Calculated properties

Q: What does r2SCAN give for low-density amorphous InGaZnO4 (5.53 g/cm³) with one O atom replaced by Cl (mean over sites) (remark: a learned potential made the glass; not checked against measurements; the sites that gave a value needn't be typical; some of the neutral vacancies are shallow in r2SCAN, and may ionise in a larger cell)?
A: The Fermi level, counted upwards from the conduction band minimum, at which the ion takes two electrons and parts into a neutral O vacancy and a distant ion (charge +1) is 0.48 eV.